Computed values

Compound  Symmetry  System  Theory  Remark  Dipolar hyperfine constant T for ⁴⁷Ti (A∥ = a_iso + 2T) [MHz]
monoclinic HfO2  P21/c  Lu on Hf's site next to Ti on Hf's site, charge +2, spin 3/2, about C1 symmetry, nucleus: Ti with 7 O at 1.83 to 2.21 Å, part of the defect, 2.12 Å from the atom with the most spin  DD-PBE0 on HSE06 geometries  transition-metal guests' couplings missed their lab check; the orbital term is left out, and may be large  -0.05